pristine TiN(100), reaction [C4H9S]* + GaCl3 → Cl* + [C4H9S]GaCl2 at a full inhibitor layer of butanethiol (bound by BuSH → C4H9S* + ½ H2; 5.6 per nm²), less one molecule per cell,, 1.78 nm² supercell, gas pressure 10 Pa | transition-state theory on rev-vdW-DF2//r²SCAN+rVV10 (remark: not checked against measurements; in the adsorbed product the ligand only bridges to the surface; the reference layer relaxed to a lower form; with estimated vibrations) | Arrhenius activation energy of desorption of the gaseous product (250 °C): 0.91 eV | log10 of the rate constant of desorption of the gaseous product in s⁻¹ (250 °C): 10.9
a-SiO$_{2}$ with an OH site density of 4.1 sites/nm², reaction O-H* + Ni(dmap)2 → O-Ni(dmap)* + Hdmap (Ni(dmap)2 = bis(1-dimethylamino-2-propoxo)nickel), 1.45 nm² supercell, gas pressure 10 Pa | transition-state theory on rev-vdW-DF2//r²SCAN+rVV10 (remark: not checked against measurements; one patch of a glass that a learned potential made; the slab has a lower form; with estimated vibrations) | Arrhenius activation energy of desorption of the gaseous product (250 °C): 1.02 eV | log10 of the rate constant of desorption of the gaseous product in s⁻¹ (250 °C): 10.1